{"compound": "V2TaNbO8 (vanadium tantalum niobium oxide)", "space_group": "Pm", "system": "spins alternating (010) planes", "method": "LDA", "volume [Å³ per atom]": 11}
{"compound": "SrAl2TiO6 (strontium aluminum titanium oxide)", "space_group": "R32", "system": "at 2.5 GPa", "method": "HSE06", "computed smallest direct gap [eV]": 3.176}
{"compound": "Zn6MoWN8 (zinc molybdenum tungsten nitride)", "space_group": "Pm", "system": "+1.5% biaxial strain in the (010) plane", "method": "HSE06@PBE", "computed smallest direct gap [eV]": 3.925}
{"compound": "CaNi4O8 (calcium nickel oxide)", "space_group": "R-3m", "system": "-3.6% biaxial strain in the (0001) plane", "method": "LDA", "remark": "doubtful", "density of states within about 0.4 eV of the Fermi level [states/eV per atom]": 0.533, "spin polarisation near the Fermi level [%]": 41.06}